Computed values

the Zr2Sb(110) surface (No. 139) (terminated by a half layer of Zr over ZrSb) was studied in r²SCAN, where its outer atoms move out from slab middle (Zr) equals -0.10 Å.
the C4H14CdCl4N2(001) surface (No. 14) (terminated by H (out of HCl) over Cl (out of HCl) and H) was studied in r2SCAN+rVV10, where its outer atoms move out from slab middle (H) equals -0.03 Å.
Within r2SCAN+rVV10, the Cd2ZnSe2S(310) surface (No. 36) (terminated by CdSe over CdZnSeS) is found to have an outer atoms move out from slab middle (Cd) of -0.58 Å and an outer atoms move out from slab middle (Se) of 0.22 Å.
Within r²SCAN, the NaAuO2(110) surface (No. 63) (terminated by Na over 2 O) is found to have an outer atoms move out from slab middle (Na) of -0.24 Å.